{"formula": "In4P2AsSb", "sg": "I-4", "xc": "r2SCAN", "electron effective mass m* [mₑ]": 0.03}